Task: estimate the RPBE result for Cu₃Sn (space group Pmmn, #59) (D0a structure, axes b < c < a, in shear on (010) along [001], other stresses relaxed).
Answer: true shear stress at a shear strain of 13% 3.71 GPa, true shear stress at a shear strain of 14% 3.58 GPa and true shear stress at a shear strain of 17.5% 1.85 GPa